Simulation summary

Q: What does PBEsol+SOC give for the (010) surface of Zr6FeCo5 in Cmmm (6.7 Å film)?
A: The vacuum work function is 4.01 eV.

Q: What does HSE give for tetragonal CsRbK$_{2}$Na$_{4}$Se$_{4}$ in I4mm?
A: The calculated VBM–CBM gap is 2.87 eV.

Task: estimate the MS0 result for tetragonal Pt$_{2}$CuIn in I4/mmm.
Answer: DOS near E$_{F}$ (about ±0.2 eV) 0.277 states/eV per atom and avg. Fermi velocity v$_{F}$ 9.539 10⁵ m/s

Task: estimate the GGA-PBEsol result for a tetragonal TaFe$_{4}$Al$_{3}$(110) slab in P4/mmm (d$_{slab}$ = 10.3 Å).
Answer: surface energy 2.41 J/m2

Q: What does optB86b-vdW give for a substitutional thallium impurity at the indium site (site 1 of 2) in monoclinic In$_{3}$GaAl$_{2}$Sb$_{6}$ in P2 (1/6 substitution) (remark: doubtful: it includes the strain energy of another functional's geometry)?
A: The ΔE$_{sub}$ is 0.60 eV.

Task: estimate the GGA-PBEsol result for an orthorhombic TiRuSi(010) slab in Pnma (d$_{slab}$ = 7.9 Å).
Answer: calculated VBM–CBM gap 0.00 eV

Task: estimate the r²SCAN+rVV10 result for the (100) surface of CsPb2Cl5 in Immm (6.5 Å film).
Answer: calculated minimum direct band gap 3.477 eV

Task: estimate the HSE result for an orthorhombic CoCrAs$_{2}$(100) slab in Pmn2$_{1}$ (d$_{slab}$ = 3.5 Å) (remark: doubtful: it includes the strain energy of another functional's geometry).
Answer: surface energy 0.83 J/m2